DFT results

Within PBE0-D3(BJ)/SMD//B3LYP-D4, the aqueous reaction of water with the SiO2 model cluster Si(OH)2F-OSiH3 that breaks the Si–O bond (associative pathway in pure water, 2 extra explicit H2O) (remark: this method missed its lab check; the change with temperature is unreliable) is found to have a lg(k/s⁻¹) per bond from Eyring theory in pure H2O at 80 °C of 2.6 and a lg(k/s⁻¹) per bond from Eyring theory in pure H2O at 160 °C of 2.7.

An Ir-on-Ba substitution in tetragonal barium metatitanate (under the most favourable growth conditions for the dopant, Δμ_Ir = 0 eV and Δμ_Ba = -5.45 eV relative to the elemental phases) was studied in r²SCAN with HSE06 band edges (remark: the perfect host is probably unstable at 0 K; not checked against measurements), where its ΔH_f (E_F = E_VBM + E_g/2) equals 2.65 eV.

Within DFT-r2SCAN, Pd-for-Al substitution at the (211) twin boundary in θ-CuAl2 (Al substitutional site, 0.9 Å off the boundary plane, 1 solute/0.74 nm²) (remark: not checked against measurements) is found to have a solute binding energy relative to a substitutional site in bulk CuAl2, negative if bound of -0.48 eV.

Within DFT (LDA), the perovskite polymorph of LaLuO3 ((111) film at 0% biaxial strain, space group Pnma, pseudocubic axes a ≤ b ≤ c, single domain at 0 K and fixed strain) (remark: not checked against measurements) is found to have a lowest principal static dielectric constant of 25.2, a middle eigenvalue of the static dielectric tensor of 28.0 and a highest principal value of the static permittivity tensor of 35.7.